[r2SCAN+D3(BJ)] 2H-NbSe₂ [P6₃/mmc], ultrathin sheet, 2 layers: cleavage energy = 0.5 J/m²
[MACE-MPA-0+D3(BJ) (machine-learned potential)] 2H-WSe₂, S dopant on a Se site, 1 in 16: substitution energy = -0.5 eV